Calculated properties

Q: What does DFT-r2SCAN give for AgAu2Al2 (P4/mbm, no. 127)?
A: The CIELAB lightness is 90, the a* coordinate in CIELAB color space is 1, the yellowness (b*) is 2 and the colour coordinate C* (CIELAB) is 2.

Q: What does DFT-r2SCAN give for Er5Si3C (P6_3/mcm, no. 193)?
A: The CIELAB lightness is 73, the a* coordinate in CIELAB color space is -6, the yellowness (b*) is 0.00 and the colour coordinate C* (CIELAB) is 6.

Q: What does DFT-r2SCAN give for ZrPdGa5 (P4/mmm, no. 123)?
A: The CIELAB lightness is 81, the a* coordinate in CIELAB color space is 2, the yellowness (b*) is 2 and the colour coordinate C* (CIELAB) is 3.

Q: What does r2SCAN+rVV10 give for La6PtSe3S2 (C2/m, no. 12)?
A: The CIELAB lightness is 51, the a* coordinate in CIELAB color space is 25, the yellowness (b*) is 4 and the colour coordinate C* (CIELAB) is 25.